DFT results

molecular H$_2$ interstitial defect in amorphous InZnO (In/Zn = 1/3), mean over sites beside voids by HISS + transition-state theory with r2SCAN prefactors (remark: a learned potential made the glass; not checked against measurements) → log10 of the lowest-barrier hop's rate per second (charge 0, H2 moves to another place, at 100 °C) 0.3
amorphous indium germanium oxide (In:Ge = 5:1 in atomic ratio) with interstitial hydrogen, mean over sites by r2SCAN + transition-state theory (remark: a learned potential made the glass; not checked against measurements; only 5 of 18 sites gave a value; in r2SCAN it would probably ionise first at some sites) → log10 of the lowest-barrier hop's rate per second (charge -1, from H on metal to a hydroxyl, at 100 °C) 5.4, log10 of the lowest-barrier hop's rate per second (charge -1, from H on metal to a hydroxyl, at 250 °C) 7.5, log10 of the lowest-barrier hop's rate per second (charge -1, from H on metal to a hydroxyl, at 400 °C) 8.6
an O vacancy in amorphous In-Hf-Zn oxide (In:Hf:Zn = 3:1:2), mean over sites by HSE06 (relaxed in HSE06) + transition-state theory with r2SCAN prefactors (remark: a learned potential made the glass; not checked against measurements) → log10 of the lowest-barrier hop's rate per second (charge +2, the vacancy moves, at 100 °C) 5.5
O vacancy that has trapped two H in amorphous Ga–Zn oxide of composition Ga:Zn = 1:5, mean over sites by HSE06 + transition-state theory with r2SCAN prefactors (remark: a learned potential made the glass; not checked against measurements) → log10 of the lowest-barrier hop's rate per second (charge 0, from two H on metals to H2, at 100 °C) -12.9, log10 of the lowest-barrier hop's rate per second (charge 0, from two H on metals to H2, at 250 °C) -5.2, log10 of the lowest-barrier hop's rate per second (charge 0, from two H on metals to H2, at 400 °C) -0.9
oxygen vacancy (V_O) in amorphous indium magnesium zinc oxide with In:Mg:Zn = 3:1:2, mean over sites by HISS + transition-state theory with r2SCAN prefactors (remark: a learned potential made the glass; not checked against measurements) → log10 of the lowest-barrier hop's rate per second (charge +2, the vacancy moves, at 100 °C) 2.2, log10 of the lowest-barrier hop's rate per second (charge +2, the vacancy moves, at 250 °C) 5.3, log10 of the lowest-barrier hop's rate per second (charge +2, the vacancy moves, at 400 °C) 7.0
amorphous indium titanium oxide (In:Ti = 5:1 in atomic ratio) with interstitial hydrogen, mean over sites by HISS + transition-state theory with r2SCAN prefactors (remark: a learned potential made the glass; not checked against measurements; only 5 of 18 sites gave a value) → log10 of the lowest-barrier hop's rate per second (charge -1, from H on metal to a hydroxyl, at 100 °C) 0.5, log10 of the lowest-barrier hop's rate per second (charge -1, from H on metal to a hydroxyl, at 250 °C) 4.2, log10 of the lowest-barrier hop's rate per second (charge -1, from H on metal to a hydroxyl, at 400 °C) 6.2
interstitial hydrogen in amorphous indium gallium zinc oxide (In:Ga:Zn = 5:1:6), mean over sites by DD-PBE0 + transition-state theory with r2SCAN prefactors (remark: a learned potential made the glass; not checked against measurements; leaves out hops that are too fast for the theory, which lowers the mean) → log10 of the lowest-barrier hop's rate per second (charge +1, the proton moves to another O, at 400 °C) 8.8
a-In$_2$O$_3$ with interstitial F, mean over sites by r2SCAN + transition-state theory (remark: a learned potential made the glass; not checked against measurements; a lower hop is often missed; one hop doesn't show how mobile it is) → log10 of the lowest-barrier hop's rate per second (charge -1, F moves to another place, at 100 °C) 0.0, log10 of the lowest-barrier hop's rate per second (charge -1, F moves to another place, at 250 °C) 3.6, log10 of the lowest-barrier hop's rate per second (charge -1, F moves to another place, at 400 °C) 5.6
O vacancy decorated with two H atoms in amorphous InGaZnO$_4$ quenched at 3 K/ps, mean over sites by DD-PBE0 + transition-state theory with r2SCAN prefactors (remark: a learned potential made the glass; not checked against measurements; in r2SCAN it would probably ionise first at some sites) → log10 of the lowest-barrier hop's rate per second (charge 0, from two H on metals to H2, at 100 °C) -3.9, log10 of the lowest-barrier hop's rate per second (charge 0, from two H on metals to H2, at 250 °C) 1.0
interstitial hydrogen in amorphous indium gallium zinc oxide (In:Ga:Zn = 1:3:2), mean over sites by HISS + transition-state theory with r2SCAN prefactors (remark: a learned potential made the glass; not checked against measurements; in r2SCAN it would probably ionise first at some sites; leaves out hops that are too fast for the theory, which lowers the mean) → log10 of the lowest-barrier hop's rate per second (charge -1, H moves among the metals, at 400 °C) 6.4
molecular N$_2$ trapped interstitially in an amorphous In/Ga/Zn oxide, In:Ga:Zn = 1:1:2, mean over sites beside voids by HSE06 (relaxed in HSE06) + transition-state theory with r2SCAN prefactors (remark: a learned potential made the glass; not checked against measurements; a lower hop is often missed; one hop doesn't show how mobile it is) → log10 of the lowest-barrier hop's rate per second (charge 0, N2 moves to another place, at 100 °C) -13.9, log10 of the lowest-barrier hop's rate per second (charge 0, N2 moves to another place, at 250 °C) -6.3, log10 of the lowest-barrier hop's rate per second (charge 0, N2 moves to another place, at 400 °C) -2.0
interstitial chlorine in amorphous indium gallium zinc oxide (In:Ga:Zn = 1:1:4), mean over sites by HISS + transition-state theory with r2SCAN prefactors (remark: a learned potential made the glass; not checked against measurements; a lower hop is often missed; one hop doesn't show how mobile it is) → log10 of the lowest-barrier hop's rate per second (charge -1, Cl moves to another place, at 100 °C) -10.0, log10 of the lowest-barrier hop's rate per second (charge -1, Cl moves to another place, at 250 °C) -3.6, log10 of the lowest-barrier hop's rate per second (charge -1, Cl moves to another place, at 400 °C) -0.1
chlorine substituting for oxygen in amorphous gallium zinc oxide with Ga:Zn = 1:2, mean over sites by HSE06 + transition-state theory with r2SCAN prefactors (remark: a learned potential made the glass; not checked against measurements; a lower hop is often missed; one hop doesn't show how mobile it is) → log10 of the lowest-barrier hop's rate per second (charge +1, Cl moves to another place, at 100 °C) -11.5, log10 of the lowest-barrier hop's rate per second (charge +1, Cl moves to another place, at 250 °C) -4.3, log10 of the lowest-barrier hop's rate per second (charge +1, Cl moves to another place, at 400 °C) -0.4
amorphous gallium zinc oxide (Ga:Zn = 5:1 in atomic ratio) with interstitial oxygen, mean over sites by HSE06 + transition-state theory with r2SCAN prefactors (remark: a learned potential made the glass; not checked against measurements; it may sooner change its charge at most sites; a lower hop is often missed) → log10 of the lowest-barrier hop's rate per second (charge 0, the O-O bond passes to another pair of O, at 100 °C) -5.7, log10 of the lowest-barrier hop's rate per second (charge 0, the O-O bond passes to another pair of O, at 250 °C) -0.3, log10 of the lowest-barrier hop's rate per second (charge 0, the O-O bond passes to another pair of O, at 400 °C) 2.7
interstitial hydrogen in amorphous indium gallium zinc oxide (In:Ga:Zn = 10:1:1), mean over sites by HSE06 + transition-state theory with r2SCAN prefactors (remark: a learned potential made the glass; not checked against measurements; in r2SCAN it would probably ionise first at some sites) → log10 of the lowest-barrier hop's rate per second (charge -1, H moves among the metals, at 100 °C) 1.4
interstitial Cl in amorphous In-Ga oxide (In:Ga = 2:1), mean over sites by HSE06 + transition-state theory with r2SCAN prefactors (remark: a learned potential made the glass; not checked against measurements; a lower hop is often missed; one hop doesn't show how mobile it is) → log10 of the lowest-barrier hop's rate per second (charge -1, Cl moves to another place, at 100 °C) -4.7, log10 of the lowest-barrier hop's rate per second (charge -1, Cl moves to another place, at 250 °C) 0.3, log10 of the lowest-barrier hop's rate per second (charge -1, Cl moves to another place, at 400 °C) 3.1
interstitial H in amorphous In-Ga-Zn oxide (In:Ga:Zn = 2:1:3), mean over sites by HSE06 + transition-state theory with r2SCAN prefactors (remark: a learned potential made the glass; not checked against measurements; only 11 of 28 sites gave a value; in r2SCAN it would probably ionise first at some sites; a larger cell would probably lower r2SCAN's barrier at most sites) → log10 of the lowest-barrier hop's rate per second (charge -1, from H on metal to a hydroxyl, at 100 °C) 0.5
an O vacancy holding one H in amorphous In-Y oxide (In:Y = 5:1), mean over sites by HSE06 (relaxed in HSE06) + transition-state theory with r2SCAN prefactors (remark: a learned potential made the glass; not checked against measurements; in r2SCAN it would probably ionise first at some sites) → log10 of the lowest-barrier hop's rate per second (charge +1, from H on metal to a hydroxyl, at 100 °C) -1.4, log10 of the lowest-barrier hop's rate per second (charge +1, from H on metal to a hydroxyl, at 250 °C) 2.8, log10 of the lowest-barrier hop's rate per second (charge +1, from H on metal to a hydroxyl, at 400 °C) 5.1
amorphous indium zinc oxide (In:Zn = 1:2 in atomic ratio) with interstitial chlorine, mean over sites by DD-PBE0 + transition-state theory with r2SCAN prefactors (remark: a learned potential made the glass; not checked against measurements; a lower hop is often missed; one hop doesn't show how mobile it is) → log10 of the lowest-barrier hop's rate per second (charge -1, Cl moves to another place, at 100 °C) -1.8, log10 of the lowest-barrier hop's rate per second (charge -1, Cl moves to another place, at 250 °C) 2.2, log10 of the lowest-barrier hop's rate per second (charge -1, Cl moves to another place, at 400 °C) 4.5
amorphous indium zinc oxide (In:Zn = 2:1 in atomic ratio) with interstitial oxygen, mean over sites by HSE06 + transition-state theory with r2SCAN prefactors (remark: a learned potential made the glass; not checked against measurements; it may sooner change its charge at most sites; a lower hop is often missed) → log10 of the lowest-barrier hop's rate per second (charge -2, the spare oxide ion moves on, at 100 °C) 0.1, log10 of the lowest-barrier hop's rate per second (charge -2, the spare oxide ion moves on, at 250 °C) 3.8, log10 of the lowest-barrier hop's rate per second (charge -2, the spare oxide ion moves on, at 400 °C) 5.8
hydrogen-occupied oxygen vacancy (one H) in a-In-Al-Zn-O, metal atomic ratio In:Al:Zn = 3:1:2, mean over sites by HSE06 + transition-state theory with r2SCAN prefactors (remark: a learned potential made the glass; not checked against measurements; in r2SCAN it would probably ionise first at some sites) → log10 of the lowest-barrier hop's rate per second (charge +1, from H on metal to a hydroxyl, at 100 °C) 0.8, log10 of the lowest-barrier hop's rate per second (charge +1, from H on metal to a hydroxyl, at 250 °C) 4.2, log10 of the lowest-barrier hop's rate per second (charge +1, from H on metal to a hydroxyl, at 400 °C) 6.2
amorphous tin zinc oxide (Sn:Zn = 1:2 in atomic ratio) with interstitial hydrogen, mean over sites by DD-PBE0 + transition-state theory with r2SCAN prefactors (remark: a learned potential made the glass; not checked against measurements; in r2SCAN it would probably ionise first at some sites) → log10 of the lowest-barrier hop's rate per second (charge -1, H moves among the metals, at 100 °C) 0.1, log10 of the lowest-barrier hop's rate per second (charge -1, H moves among the metals, at 250 °C) 3.8, log10 of the lowest-barrier hop's rate per second (charge -1, H moves among the metals, at 400 °C) 5.9